1. ZrO2/Ni3Mo interface: r2SCAN with HSE06 band edges (remark: a learned potential made the glass; doubtful) hole barrier 3.53 eV